1. α-cristobalite SiO2(101) with 4.9 Si-H per nm², one impact of a neutral 25 eV Ar atom, incident along the normal, aimed at a point 0.1 Å from the highest Si atom, on a line that passes 0.68 Å from H 1.3 Å above the top and 0.10 Å from Si at the top, slab at 0 K, depths below the host's highest atom, negative above it: r²SCAN molecular dynamics (remark: one trajectory, not a mean) projectile depth after 1.2 fs -4.16 Å, projectile depth after 7.1 fs -3.51 Å, projectile depth after 13 fs -2.87 Å, projectile depth after 19.7 fs -2.18 Å, projectile depth after 26.2 fs -1.57 Å, projectile depth after 31.6 fs -1.20 Å